Simulation summary

Compound & Space group & System & Functional & Result \\
\hline
AgCuHgGeSe₄ & I-4 & -0.5% equibiaxial strain in (100) & N12 & energy relative to the unstrained cell 0.254 meV/atom; mean in-plane stress, positive in tension -0.269 GPa \\
Cd₄HgSSe₄ & R3m & +0.8% equibiaxial strain in (0001) & DFT (LDA) & energy relative to the unstrained cell 0.986 meV/atom; mean in-plane stress, positive in tension 0.742 GPa \\
Hf₂PtSe₃STe₂ & Cm & +3% equibiaxial strain in (001), other strain components zero & rVV10 & energy relative to the unstrained cell 16.66 meV/atom; mean in-plane stress, positive in tension 3.231 GPa \\
ordered CdS₀.₅Se₀.₅ & R3m & -3% equibiaxial strain in (0001) & DFT-r2SCAN & energy relative to the unstrained cell 15.03 meV/atom; mean in-plane stress, positive in tension -2.837 GPa \\
Sc₆Al₂CN & Fm-3m & under uniaxial strain of -2.4% in the [111] direction & PET-OMAD-S (machine-learned potential) & energy relative to the unstrained cell 6.138 meV/atom; uniaxial stress, positive in tension -4.795 GPa \\
Pt6CdAg3 & Pm & +0.75% biaxial strain in the (010) plane & PET-OMAD-S (machine-learned potential) & energy relative to the unstrained cell 1.650 meV/atom; mean in-plane stress, positive in tension 2.278 GPa \\
Al₂NP & Pmc2₁ & -1% equibiaxial strain in (010) & DFT-r2SCAN & energy relative to the unstrained cell 2.430 meV/atom; mean in-plane stress, positive in tension -2.596 GPa \\
tetragonal strontium titanium trioxide & I4/mcm & under uniaxial strain of +2% in the [100] direction & PET-MAD-S 1.6 (machine-learned potential) & energy relative to the unstrained cell 3.925 meV/atom; uniaxial stress, positive in tension 5.255 GPa \\
Ga₂AlAsSb₂ & P3m1 & under uniaxial strain of +1.5% in the [0001] direction & DFT-HSE06 & energy relative to the unstrained cell 2.103 meV/atom; uniaxial stress, positive in tension 1.649 GPa \\
Be₂Zn₃CdSe₂Te₄ & C2 & under uniaxial strain of -1% in the [100] direction & PET-OMat-S (machine-learned potential) & energy relative to the unstrained cell 0.375 meV/atom; uniaxial stress, positive in tension -0.452 GPa \\
ZnPbP₂ & I-42d & +3% equibiaxial strain in (001) & vdW-DF2 & energy relative to the unstrained cell 9.742 meV/atom; mean in-plane stress, positive in tension 1.897 GPa \\
In4GaP5 & I-4 & -4.5% uniaxial strain along [100], other dimensions held & DFT (LDA) & energy relative to the unstrained cell 18.13 meV/atom; uniaxial stress, positive in tension -5.554 GPa \\